Simulation summary

[r²SCAN+rVV10 with HSE06 band edges] Fm-3m HoAs(100) on Cm B4C(010) (remark: this method failed a lab check: a barrier's change between two metals on one substrate; 4f levels left out): Schottky barrier Φ_n = 2.23 eV, Schottky barrier Φ_p = 1.55 eV
[DFT (r2SCAN)] Mo substituting for Ni at the NiSi0.5Ge0.5(010)/Si0.5Ge0.5(001) interface, 0.81×10¹⁴ per cm² (remark: an idealized interface; this method failed its lab check): segregation energy from bulk NiSi0.5Ge0.5 = -0.21 eV, electron barrier change due to interface doping, Φ_Bn(doped) − Φ_Bn(clean) = 0.01 eV
[DFT (r2SCAN)] ErAu on top of ZnO(10-10): interface energy E_int = -3.83 J/m²
[r²SCAN+rVV10 with HSE06 band edges] cubic PbSe(111)/rhombohedral YOF(0001) interface: valence band offset ΔE_v (positive if lower in YOF) = 3.53 eV